Calculated properties

When ordered GeS0.5Se0.5 (space group R-3m) is calculated with PET-OMat-S (machine-learned potential), the atomic volume is 21 Å³ per atom.

We ran GGA-PBE on bcc Pd and found that its density of states within about 0.2 eV of the Fermi energy is 1.249 states/eV per atom and its Fermi-surface average of v_F is 4.876 10⁵ m/s.

When ordered In0.2Ga0.4Al0.4Sb (space group Imm2) is calculated with GGA-PBEsol (remark: without LO-TO splitting), the ω_max(Γ) is 325 cm⁻¹.

When a two-dimensional structure of MgAl2H8 (magnesium aluminum hydride) is calculated with GGA-PBEsol, the ionization energy is 7.7 eV.